DFT results

crystal; symmetry; system; method; result
monoclinic Mg₇In₂Ga₂; C2/m; -; PET-OMat-S (machine-learned potential); "VRH shear modulus G 12.31 GPa; modulus of elasticity (Hill average) 33.45 GPa; Hill-averaged Poisson ratio 0.359; aggregate compressional wave velocity VP 3.914 km/s; polycrystalline shear wave velocity 1.837 km/s; Debye temperature ΘD from the average sound velocity 218.7 K"
monoclinic YLuGe₂O₇; C2; substitutional H impurity at the O site (site 3 of 4), 1 out of 21; HSE06; "cell parameter a 6.920 Å; b-axis length 9.158 Å; c 4.985 Å; mean distance between the dopant and its 2 nearest neighbours 1.745 Å; relative change in volume per atom 0.971 %"